Calculated properties

Formula & Case & Method & Remark & E − [0.5 E(rutile TiO2) + 0.5 E(rutile GeO2)] [meV per formula unit] \\
\hline
periodic (110) heterostructure of rutile-structured TiO2 and GeO2 & 2/2 cation-layer stacking, stress-free & HSE06 on r2SCAN+rVV10 geometries & not checked against measurements & 35.9 \\